DFT results

Compound	Space group	System	Method	Remark	Result
ordered W0.5Mo0.5N	P3m1	-	vdW-DF-cx	-	volume 11.6 Å³ per atom
BMg3N3	P4/mmm	-	DFT (PBEsol)	-	lowest optical phonon at the zone centre (negative if imaginary) 151.9 cm⁻¹
Al5N4As	I-4m2	-	DFT (PBEsol)	without LO-TO splitting	highest zone-center phonon 725 cm⁻¹
Zr6AuAg	Pm-3	-	r2SCAN meta-GGA	-	calculated band gap 0.00 eV
AgRbS	P-6m2	-	DFT (PBEsol)	-	elastic constant C33 44.25 GPa; elastic constant C44 14.21 GPa; Poisson's ratio (Hill average) 0.278; longitudinal speed of sound in a polycrystal 3.630 km/s; transverse speed of sound in a polycrystal 2.014 km/s; elastic Debye temperature 224.9 K
PtSSe3Zr	P3m1	+1.5% biaxial strain in the (0001) plane	rVV10	-	volume 23.9 Å³ per atom
Ti2W3C2N3	P-6m2	-	HSE06 hybrid DFT	-	volume 10.0 Å³ per atom
AlAsPSb	P-4m2	-	MN12-SX	-	calculated band gap 0.00 eV